* Zr3Nb3C4 (P3m1): DFT-LDA density of states within about 0.2 eV of the Fermi level 0.555 states/eV per atom
* TiTaCoAl3 (Amm2), under biaxial strain of +0.75% in the (010) plane: DFT (r2SCAN) density of states within about 0.2 eV of the Fermi level 0.409 states/eV per atom, energy relative to the unstrained cell 1.012 meV/atom, mean in-plane stress, positive in tension 1.562 GPa
* WSi (Cmmm), on the lattice of TiSi: DFT (r2SCAN) density of states within about 0.2 eV of the Fermi level 0.700 states/eV per atom, mean Fermi velocity 7.082 10⁵ m/s
* Ir2Cu (I4/mcm), on the lattice of Co2Cu: LDA (VWN) density of states within about 0.2 eV of the Fermi level 1.247 states/eV per atom
* WOS (Cmmm), -1% uniaxial strain along [100]: DFT (PBEsol) density of states within about 0.2 eV of the Fermi level 0.370 states/eV per atom, energy relative to the unstrained cell 1.760 meV/atom, uniaxial stress, positive in tension -3.554 GPa
* Ga2Al2N3Sb (Pm), under biaxial strain of -2.25% in the (001) plane: LAK density of states within about 0.2 eV of the Fermi level 0.079 states/eV per atom
* MnZnO2 (I41/amd): DFT (PBEsol) density of states within about 0.2 eV of the Fermi level 0.091 states/eV per atom, spin polarisation near the Fermi level 37.93 %, largest spin moment on one atom 4.503 μB
* Cd3Y2Al3 (P-6m2): PW91 density of states within about 0.2 eV of the Fermi level 0.567 states/eV per atom